Computed values

compound	symmetry	method	volume [A^3/atom]
InAl5P6	R3	hybrid DFT (HSE06)	21.3